Relaxed structures from a DFT study of the In vacancy at the In core of the Lomer edge dislocation in InP (F-43m)

They can include metastable forms and reference structures, such as a clean host or a free molecule. Learned potentials proposed many of the starting structures, and made any amorphous part.

The defect in the dipole's cell (In279P280, charge -1), relaxed in r2SCAN:
559
Lattice="20.6708 -20.9767 -2.0937 20.6722 20.9767 2.0832 0 0 16.707" pbc="T T T"
P 11.085 -5.445 -0.298
In 13.13 -6.917 -0.074
In 8.953 -6.835 -0.076
P 6.985 -5.306 -0.071
In 20.702 -18.764 -0.005
P 22.86 -17.26 -0.002
P 18.737 -17.199 -0.006
In 21.279 -12.78 -0.006
In 25.409 -12.821 -0.006
In 17.22 -12.661 -0.003
In 13.135 -12.46 -0.005
P 27.559 -11.365 -0.009
P 23.362 -11.272 -0.006
P 19.293 -11.213 -0.007
P 11.026 -11.103 -0.002
P 15.24 -11.114 0.002
In 17.242 -6.869 -0.001
In 21.219 -6.744 -0.011
In 25.37 -6.737 -0.009
In 29.595 -6.665 -0.01
In 33.799 -6.666 -0.009
P 15.16 -5.474 0.009
P 19.137 -5.226 -0.012
P 23.242 -5.221 -0.01
P 27.421 -5.178 -0.008
P 35.972 -5.182 -0.01
P 31.695 -5.079 -0.009
In 16.222 -0.856 -0.008
In 1.549 -0.768 0.005
In 5.672 -0.808 0.006
In 20.437 -0.762 -0.009
In 24.671 -0.73 -0.007
In 28.947 -0.653 -0.009
In 34.429 -0.656 -0.01
In 38.692 -0.735 -0.011
P 13.101 -8.287 2.042
P 8.96 -8.242 2.029
In 10.99 -4.127 1.977
P 9.039 -2.589 1.977
P 12.926 -2.571 1.993
In 8.527 1.927 2.048
In 13.481 1.938 2.04
P 20.227 -20.206 2.084
In 23.13 -15.791 2.085
In 19.013 -15.742 2.085
P 25.3 -14.344 2.075
P 21.121 -14.25 2.084
P 17.118 -14.086 2.086
In 19.312 -9.77 2.083
In 23.379 -9.767 2.081
In 27.557 -9.812 2.079
In 11.016 -9.68 2.07
In 15.203 -9.674 2.063
P 17.281 -8.272 2.088
P 25.459 -8.262 2.079
P 21.321 -8.226 2.078
P 29.622 -8.226 2.078
In 7.05 -4.052 2.118
In 14.955 -4.002 2.057
In 18.89 -3.763 2.078
In 23.012 -3.734 2.079
In 27.265 -3.66 2.08
In 36.115 -3.664 2.079
In 31.691 -3.52 2.079
P 5.255 -2.29 2.083
P 16.768 -2.28 2.072
P 20.867 -2.215 2.077
P 25.037 -2.201 2.082
P 38.337 -2.207 2.078
P 29.357 -2.111 2.079
P 34.021 -2.114 2.079
In 4.211 2.183 2.099
In 17.812 2.172 2.072
In 22.004 2.218 2.081
In 26.084 2.257 2.083
In 37.296 2.252 2.077
In 33.469 2.748 2.077
In 29.912 2.752 2.082
P 11.01 3.175 2.072
P 15.537 3.549 2.053
P 6.489 3.559 2.067
P 19.837 3.708 2.077
P 23.972 3.783 2.083
P 27.805 4.072 2.085
P 35.577 4.068 2.076
P 31.693 4.467 2.081
In 8.949 7.996 2.085
In 13.1 7.996 2.082
In 17.315 8.158 2.082
In 21.459 8.218 2.083
In 25.515 8.339 2.088
In 29.586 8.52 2.082
P 11.025 9.589 2.083
P 15.163 9.611 2.083
P 19.364 9.709 2.083
P 23.446 9.793 2.083
P 27.497 9.887 2.089
In 17.359 14.24 2.085
In 21.528 14.243 2.086
In 25.592 14.22 2.061
P 19.488 15.751 2.084
P 23.608 15.761 2.085
In 13.086 -6.906 4.15
P 11.015 -5.52 4.1
P 15.102 -5.425 4.144
In 9.638 -1.252 4.104
In 12.376 -1.254 4.129
In 15.369 5.062 4.149
In 27.532 11.338 4.146
P 25.475 12.772 4.149
In 20.703 -18.765 4.172
P 22.866 -17.268 4.17
P 18.737 -17.201 4.173
In 21.273 -12.777 4.171
In 25.412 -12.83 4.165
In 17.197 -12.637 4.162
In 13.124 -12.442 4.167
P 27.559 -11.369 4.165
P 23.363 -11.277 4.167
P 19.286 -11.21 4.171
P 11.018 -11.074 4.165
P 15.218 -11.079 4.155
In 8.946 -6.907 4.169
In 17.189 -6.823 4.157
In 21.21 -6.744 4.165
In 25.367 -6.738 4.166
In 29.593 -6.666 4.166
In 33.794 -6.668 4.167
P 6.923 -5.437 4.217
P 19.128 -5.228 4.164
P 23.239 -5.225 4.165
P 27.42 -5.18 4.168
P 35.964 -5.183 4.166
P 31.692 -5.079 4.167
In 5.706 -0.866 4.171
In 1.558 -0.767 4.18
In 16.318 -0.846 4.165
In 20.477 -0.76 4.168
In 24.686 -0.729 4.171
In 28.953 -0.652 4.169
In 34.428 -0.655 4.168
In 38.693 -0.735 4.166
P 7.927 0.586 4.163
P 14.091 0.587 4.151
P 3.75 0.73 4.18
P 18.285 0.737 4.165
P 22.48 0.777 4.172
P 26.687 0.845 4.172
P 36.693 0.841 4.167
P 30.573 1.376 4.172
P 32.806 1.373 4.167
In 11.019 4.777 4.165
In 6.674 5.064 4.16
In 19.589 5.189 4.166
In 23.707 5.248 4.173
In 27.695 5.506 4.173
In 35.69 5.499 4.165
In 31.693 5.818 4.17
P 8.926 6.418 4.168
P 13.118 6.416 4.165
P 17.416 6.631 4.161
P 21.598 6.737 4.17
P 25.601 6.908 4.178
P 29.59 7.136 4.174
P 33.797 7.133 4.17
In 11.026 11.155 4.173
In 15.168 11.164 4.172
In 19.352 11.213 4.173
In 23.448 11.252 4.165
P 13.1 12.749 4.173
P 17.265 12.713 4.172
P 21.408 12.756 4.171
In 19.691 17.235 4.175
In 23.813 17.218 4.178
P 21.827 18.755 4.177
In 15.212 -9.683 6.249
P 13.113 -8.305 6.245
P 17.269 -8.248 6.245
In 11.017 -4.14 6.241
In 14.991 -4.018 6.24
P 9.071 -2.59 6.233
P 12.968 -2.596 6.231
P 16.795 -2.284 6.25
In 13.531 1.985 6.247
P 27.503 9.925 6.241
P 20.23 -20.209 6.259
In 23.129 -15.794 6.256
In 19.005 -15.734 6.256
P 21.121 -14.253 6.255
P 25.295 -14.339 6.258
P 17.11 -14.073 6.251
In 19.299 -9.752 6.25
In 23.377 -9.768 6.252
In 27.556 -9.812 6.252
In 11.019 -9.684 6.262
P 8.929 -8.3 6.269
P 25.458 -8.262 6.254
P 21.321 -8.226 6.252
P 29.622 -8.226 6.253
In 7.05 -4.013 6.304
In 18.91 -3.765 6.253
In 23.024 -3.738 6.255
In 27.271 -3.662 6.256
In 36.115 -3.666 6.255
In 31.693 -3.521 6.255
P 5.242 -2.286 6.27
P 20.885 -2.217 6.255
P 25.046 -2.204 6.258
P 38.337 -2.208 6.254
P 29.362 -2.113 6.256
P 34.022 -2.115 6.256
In 8.515 1.977 6.255
In 4.214 2.17 6.266
In 17.837 2.183 6.255
In 22.017 2.225 6.261
In 26.09 2.261 6.261
In 37.294 2.253 6.255
In 29.913 2.755 6.261
In 33.468 2.751 6.256
P 11.023 3.18 6.256
P 6.473 3.581 6.261
P 15.575 3.585 6.254
P 19.856 3.723 6.262
P 23.981 3.792 6.265
P 27.808 4.079 6.265
P 35.575 4.071 6.256
P 31.692 4.471 6.26
In 8.949 7.989 6.258
In 13.101 7.987 6.257
In 17.31 8.144 6.257
In 21.46 8.218 6.258
In 25.526 8.361 6.255
In 29.583 8.54 6.254
P 11.025 9.582 6.259
P 15.162 9.605 6.259
P 19.358 9.7 6.258
P 23.445 9.798 6.258
In 25.515 14.144 6.273
In 17.347 14.235 6.261
In 21.503 14.232 6.263
P 19.47 15.747 6.263
P 23.58 15.746 6.263
In 20.703 -18.765 8.345
P 22.863 -17.263 8.345
P 18.737 -17.2 8.342
In 21.274 -12.778 8.339
In 25.407 -12.818 8.341
In 17.203 -12.643 8.34
P 27.558 -11.364 8.341
P 23.358 -11.27 8.342
P 19.287 -11.21 8.332
P 15.223 -11.087 8.338
In 13.095 -6.908 8.339
In 17.203 -6.834 8.336
In 21.217 -6.748 8.342
In 25.371 -6.74 8.343
In 29.595 -6.667 8.342
In 33.796 -6.668 8.343
P 15.118 -5.437 8.33
P 19.137 -5.232 8.341
P 23.245 -5.227 8.343
P 27.423 -5.181 8.345
P 35.967 -5.184 8.343
P 31.695 -5.08 8.343
In 9.655 -1.248 8.338
In 12.393 -1.244 8.325
In 16.331 -0.851 8.337
In 20.484 -0.763 8.343
In 24.69 -0.731 8.346
In 28.954 -0.653 8.345
In 34.43 -0.656 8.344
In 38.695 -0.737 8.343
P 14.107 0.591 8.344
P 18.293 0.737 8.344
P 22.485 0.776 8.347
P 26.69 0.844 8.347
P 36.694 0.838 8.343
P 30.574 1.374 8.347
P 32.807 1.371 8.342
In 11.023 4.779 8.345
In 35.683 5.509 8.34
In 31.688 5.829 8.345
P 8.928 6.42 8.35
P 13.121 6.418 8.35
P 33.791 7.148 8.343
P 29.588 7.155 8.348
In 11.024 11.154 8.346
In 15.164 11.161 8.348
In 19.342 11.208 8.348
P 13.097 12.748 8.348
P 17.259 12.711 8.349
In 13.122 -12.44 8.351
P 11.016 -11.071 8.361
In 8.95 -6.904 8.366
P 11.023 -5.52 8.383
P 6.939 -5.416 8.407
In 5.711 -0.859 8.357
In 1.56 -0.77 8.355
P 7.938 0.585 8.355
P 3.752 0.731 8.357
In 6.671 5.075 8.352
In 15.376 5.069 8.355
In 19.6 5.2 8.353
In 23.718 5.266 8.351
In 27.696 5.517 8.35
P 17.423 6.637 8.354
P 21.608 6.753 8.357
P 25.611 6.934 8.354
In 23.421 11.228 8.362
In 27.503 11.299 8.352
P 25.447 12.735 8.372
P 21.395 12.75 8.352
In 19.69 17.235 8.351
In 23.804 17.204 8.353
P 21.829 18.754 8.351
P 20.227 -20.206 10.436
In 23.127 -15.789 10.432
In 19.012 -15.741 10.43
P 25.287 -14.327 10.431
P 21.119 -14.247 10.43
P 17.118 -14.084 10.423
In 19.319 -9.774 10.422
In 23.382 -9.767 10.432
In 27.559 -9.811 10.431
In 15.22 -9.692 10.431
P 13.117 -8.312 10.432
P 17.29 -8.277 10.41
P 25.462 -8.261 10.433
P 21.325 -8.227 10.432
P 29.625 -8.224 10.431
In 15.003 -4.026 10.418
In 18.912 -3.771 10.429
In 23.024 -3.738 10.432
In 27.271 -3.662 10.433
In 36.118 -3.665 10.432
In 31.695 -3.521 10.432
P 12.969 -2.605 10.433
P 5.252 -2.287 10.446
P 16.796 -2.284 10.428
P 20.883 -2.217 10.432
P 25.046 -2.203 10.435
P 38.341 -2.209 10.432
P 29.362 -2.113 10.433
P 34.024 -2.116 10.433
In 8.518 1.975 10.441
In 4.21 2.176 10.44
In 17.826 2.177 10.434
In 22.012 2.222 10.434
In 26.089 2.259 10.434
In 37.295 2.253 10.429
In 29.913 2.754 10.433
In 33.468 2.751 10.429
P 11.016 3.178 10.442
P 19.847 3.716 10.438
P 23.978 3.789 10.434
P 27.807 4.077 10.434
P 35.576 4.07 10.425
P 31.692 4.47 10.429
In 8.948 7.998 10.434
In 13.102 7.996 10.435
In 17.318 8.158 10.439
In 29.583 8.541 10.441
P 11.026 9.589 10.436
P 15.165 9.61 10.439
P 19.367 9.71 10.442
In 17.35 14.235 10.438
In 21.507 14.233 10.44
P 19.474 15.748 10.439
P 23.586 15.745 10.443
In 11.013 -9.676 10.457
P 8.957 -8.235 10.507
In 11.02 -4.144 10.509
In 7.051 -4.03 10.525
P 9.073 -2.592 10.479
In 13.506 1.946 10.451
P 6.476 3.578 10.451
P 15.552 3.561 10.452
In 21.47 8.23 10.453
In 25.527 8.363 10.452
P 23.455 9.813 10.474
P 27.504 9.927 10.465
In 25.533 14.155 10.467
In 20.698 -18.763 12.524
P 22.855 -17.256 12.522
P 18.734 -17.197 12.521
In 21.279 -12.78 12.521
In 25.409 -12.819 12.521
In 17.221 -12.66 12.513
In 13.137 -12.459 12.521
P 27.559 -11.363 12.52
P 23.362 -11.271 12.521
P 19.294 -11.212 12.516
P 11.026 -11.106 12.522
P 15.241 -11.111 12.508
In 13.18 -6.962 12.547
In 17.262 -6.877 12.502
In 21.228 -6.747 12.523
In 25.375 -6.738 12.522
In 29.598 -6.665 12.52
In 33.804 -6.666 12.521
P 15.182 -5.484 12.474
P 19.149 -5.227 12.523
P 23.249 -5.222 12.523
P 27.425 -5.179 12.523
P 35.978 -5.183 12.521
P 31.699 -5.079 12.521
In 9.668 -1.194 12.52
In 5.666 -0.859 12.543
In 16.301 -0.855 12.513
In 1.556 -0.767 12.536
In 20.466 -0.763 12.519
In 24.681 -0.73 12.522
In 28.951 -0.653 12.521
In 34.43 -0.655 12.52
In 38.696 -0.735 12.52
P 3.734 0.75 12.532
P 18.265 0.728 12.525
P 22.471 0.774 12.524
P 26.684 0.843 12.522
P 36.694 0.839 12.518
P 30.572 1.375 12.522
P 32.806 1.372 12.517
In 11.013 4.794 12.524
In 6.663 5.093 12.528
In 15.372 5.083 12.525
In 19.588 5.192 12.527
In 23.708 5.247 12.525
In 27.695 5.504 12.525
In 35.691 5.499 12.514
In 31.694 5.818 12.519
P 8.922 6.432 12.524
P 13.116 6.426 12.524
P 17.422 6.642 12.528
P 21.599 6.737 12.531
P 25.602 6.906 12.526
P 29.59 7.135 12.519
P 33.798 7.134 12.514
In 11.029 11.158 12.525
In 15.173 11.167 12.527
In 19.362 11.219 12.53
P 17.273 12.716 12.529
P 13.103 12.751 12.526
P 21.42 12.763 12.536
In 19.696 17.235 12.528
In 23.811 17.213 12.528
P 21.832 18.757 12.529
In 8.956 -6.82 12.607
In 12.418 -1.419 12.609
P 14.026 0.522 12.566
P 7.91 0.576 12.565
In 23.476 11.282 12.565
In 27.532 11.341 12.558
P 25.505 12.816 12.614
P 11.135 -5.504 12.728
P 7.069 -5.19 12.77
P 10.979 -4.214 14.533
P 20.221 -20.205 14.613
In 23.127 -15.791 14.615
In 19.012 -15.741 14.612
P 25.287 -14.328 14.612
P 21.12 -14.249 14.612
P 17.119 -14.082 14.608
In 19.324 -9.774 14.608
In 23.386 -9.769 14.611
In 27.56 -9.811 14.61
In 11.025 -9.713 14.612
In 15.263 -9.739 14.61
P 13.154 -8.386 14.605
P 8.938 -8.332 14.614
P 17.296 -8.273 14.606
P 25.464 -8.261 14.61
P 21.331 -8.228 14.61
P 29.625 -8.224 14.609
In 15.013 -4.152 14.59
In 18.854 -3.765 14.61
In 22.998 -3.734 14.61
In 27.26 -3.66 14.61
In 36.127 -3.664 14.609
In 31.694 -3.519 14.609
P 12.794 -2.986 14.602
P 5.334 -2.275 14.637
P 16.692 -2.298 14.609
P 20.837 -2.22 14.61
P 25.026 -2.203 14.612
P 38.357 -2.21 14.608
P 29.355 -2.112 14.609
P 34.029 -2.116 14.609
In 8.486 1.999 14.645
In 13.486 1.996 14.62
In 4.201 2.183 14.624
In 17.811 2.178 14.612
In 22.003 2.219 14.613
In 26.084 2.256 14.612
In 37.295 2.252 14.606
In 33.469 2.748 14.607
In 29.912 2.752 14.611
P 10.998 3.197 14.611
P 6.455 3.601 14.617
P 15.548 3.575 14.612
P 19.838 3.71 14.615
P 23.972 3.782 14.614
P 27.805 4.071 14.613
P 35.576 4.069 14.604
P 31.692 4.467 14.608
In 8.949 8 14.615
In 13.1 7.999 14.613
In 17.316 8.16 14.614
In 21.459 8.219 14.616
In 25.517 8.338 14.616
In 29.585 8.519 14.611
P 11.025 9.591 14.614
P 15.164 9.613 14.614
P 19.366 9.71 14.616
P 23.449 9.791 14.624
P 27.498 9.888 14.613
In 17.369 14.242 14.617
In 21.549 14.246 14.622
P 19.503 15.75 14.619
P 23.635 15.764 14.628
In 25.672 14.288 14.708
In 7.548 -3.525 14.819
In 9.342 -1.62 16.288
In 12.135 -1.382 16.557
P 13.908 0.467 16.644
P 7.963 0.509 16.667
P 18.215 0.711 16.691
P 3.712 0.761 16.719
P 22.452 0.768 16.7
P 26.676 0.841 16.7
P 36.692 0.84 16.695
P 30.57 1.374 16.7
P 32.805 1.371 16.696
In 11.015 4.792 16.702
In 6.66 5.089 16.709
In 15.372 5.083 16.697
In 19.588 5.193 16.701
In 23.707 5.247 16.702
In 27.694 5.502 16.703
In 35.693 5.498 16.694
In 31.695 5.816 16.698
P 8.921 6.429 16.703
P 13.116 6.427 16.699
P 17.422 6.643 16.7
P 21.599 6.737 16.702
P 25.602 6.905 16.706
P 29.591 7.131 16.7
P 33.8 7.131 16.695
In 11.028 11.158 16.703
In 15.171 11.168 16.703
In 19.356 11.218 16.704
In 23.445 11.251 16.705
In 27.505 11.281 16.706
P 17.269 12.716 16.703
P 13.102 12.752 16.703
P 21.413 12.761 16.706
P 25.481 12.756 16.712
In 19.724 17.242 16.706
In 23.891 17.226 16.71
P 21.878 18.749 16.707
